crystal, symmetry, system, functional, result
ordered Ga₀.₇₅Al₀.₂₅N, "P3m1, #156", uniaxially strained by -2.25% along [0001], PET-OMAD-S+D3(BJ) (machine-learned potential), energy difference ΔE with respect to the unstrained lattice 5.959 meV/atom; uniaxial stress (tension positive) -7.644 GPa
Ti₃Mo₅N₈ (titanium molybdenum nitride), "Pmm2, #25", -, GGA-PBE, atomic volume 9.9 Å³/atom